| Crystal | Functional | Remark | Work of separation [J/m²] | Work of adhesion (at most twice the metal's surface energy) [J/m²] | Contact angle [degrees] |
|---|---|---|---|---|---|
| Cd(0001) on SrMoO4(001) (scheelite structure) | r2SCAN+rVV10 | this method failed a lab check: a work of adhesion's change between two substrates | 0.390 | 0.393 | 98.3 |